- diamond-cubic germanium (space group Fd-3m, No. 227), point defect Cd(Ge), at the measured lattice, charge 0, spin 1, about C3v symmetry, nucleus: Ge with 4 Ge at 2.44 to 2.45 Å, 3.93 Å from the atom with the most spin, mean of 3 alike: DFT-HSE06 (remark: probably depends on the cell's size; sensitive to the k-mesh; the isotropic part lacks core polarization) ⁷³Ge hyperfine principal value A1 (ordered by increasing magnitude) -0.27 MHz, ⁷³Ge hyperfine principal value A2 (ordered by magnitude) -0.36 MHz, ⁷³Ge A-tensor eigenvalue of largest magnitude -2.56 MHz